DFT results

| compound | space group | system | functional | remark | result | expt. |
|---|---|---|---|---|---|---|
| monoclinic Hg4Zn2Se3Te3 | Pm | Sb_Te center (next to 4 Hg), 1 out of 6 | HSE | - | calculated energy of the lowest unoccupied state relative to the highest occupied state 0.000 eV | - |
| monoclinic Fe4Pt2Pd2Ni (100) surface | C2/m | film 16.1 angstroms in thickness | HSE | - | WF 4.3 eV | - |
| hexagonal TaMoS4 | P-6m2 | Cl_S center (next to 3 Mo), 1 out of 16 | PET-MAD-S 1.6 (machine-learned potential) | doubtful: it includes the strain energy of another functional's geometry | ΔE_sub 0.5 eV | - |
| monoclinic Ag2Pd3Sn | C2/m | - | r²SCAN | - | cell volume per atom 17 Å³/atom | - |
| rhombohedral Au3ZnSn3 | R-3 | - | GGA-PBEsol | - | cell volume per atom 22 Å³/atom | - |
| monoclinic HfTi2VSe8 | P2/m | two-dimensional crystal, 1L nanosheet | HISS | - | calculated bandgap 0.0 eV | - |
| fluorite-type PtGa2 | Fm-3m | - | LAK | - | calculated bandgap 0.0 eV | band gap = 0 eV (CaF2 type, a metal, no gap) |
| tetragonal ThFe2Ge2 | I4/mmm | - | r²SCAN | - | cell volume per atom 17 Å³/atom | - |
| Al8PAs5Sb2 | Cm | neutral Al vacancy (site 4 of 8), 32-atom cell, from the pure elements | GGA-PBEsol | doubtful | E_f 2.9 eV | - |
| monoclinic Co2Pt2Ni7 (110) surface | C2/m | film 9.7 angstroms in thickness | r²SCAN | - | WF 4.5 eV | - |
| monoclinic TiSi2 | C2/c | Nb_Ti center, 1 out of 10 | r²SCAN | - | D(E) averaged from about 0.4 eV below to about 0.4 eV above E_F 0.287 states/eV per atom | - |
| tetragonal CeAu4Zn2 | I4/mmm | - | GGA-PBEsol | - | net magnetic moment μ 0.1 μ_B/atom | - |
| monoclinic ordered HfS0.5Se1.5 | P21/m | two-dimensional crystal, layer count 2 | LDA | doubtful | electron effective mass m* 0.38 m₀ | - |
| triclinic ordered Ga0.75Al0.25As0.5Sb0.5 | P1 | H_i^{0} center, 32-site supercell | r²SCAN | doubtful: the moment doesn't fit the electron count, so bands are partly filled on this k-mesh | calculated energy of the lowest unoccupied state relative to the highest occupied state 0.000 eV | - |
| orthorhombic YPt2Ge (110) surface | Pnma | film 7.6 angstroms in thickness | r²SCAN | - | WF 4.2 eV | - |
| rhombohedral Zr3Ru4Ga | R-3m | Si_Ga center, 1 out of 4 | rev-vdW-DF2 | - | D(E) averaged from about 0.4 eV below to about 0.4 eV above E_F 0.362 states/eV per atom | - |
| rhombohedral La2CuSi (11-20) surface | R3m | film 6.3 angstroms in thickness | GGA-PBEsol | - | surface energy per unit area 1.1 J m-2 | - |
| monoclinic Pd8Au3 (001) surface | C2/m | film 9.7 angstroms in thickness | SG4 | - | calculated bandgap 0.0 eV | - |
| hexagonal MgZnGa | P-6m2 | - | r2SCAN+D3(BJ) | - | cell volume per atom 17 Å³/atom | - |
| rhombohedral Hf4Zr2C5 | R-3m | substitutional vanadium on the hafnium site (site 1 of 2), 1 out of 12 | r²SCAN | - | ΔE_sub -0.1 eV | - |
| Pb5Se4Te | I4/mmm | (001) surface, 15.4 Å film | HSE | - | mean NN distance 2.933 Å; film thickness t from the outermost nuclear positions 12.45 Å; min. internuclear distance 2.878 Å | - |
| orthorhombic ordered Sn0.25Ge0.75Se0.75Te0.125S0.125 | Imm2 | - | BEEF-vdW | - | heat of formation -0.3 eV per atom | - |
| B5N3P2 | Imm2 | Zn-for-B substitution (next to 4 N), 1-in-35 replacement | HSE | - | calculated largest energy gap near the Fermi level 0.771 eV; calculated energy of the lowest unoccupied state relative to the highest occupied state 0.000 eV | - |
| Ge2Si9C | Cm | neutral Ge-on-Si antisite (site 1 of 5), 48-atom cell, from the pure elements | LDA | doubtful: it includes the strain energy of another functional's geometry | E_f 0.2 eV | - |